amorphous SiO2 film surface with an areal OH density of 4.1/nm², reaction triazole → C2H2N3* + H* (by N-H scission, opening one of the surface's Si-O bonds; triazole = 1,2,4-triazole), A = 1.45 nm² per cell by r²SCAN+rVV10 (remark: one patch of a glass that a learned potential made; the slab has a lower form) => length of the H-O bond created by the reaction, measured in the product 0.99 Å, length of the N-Si bond created by the reaction, measured in the product 1.75 Å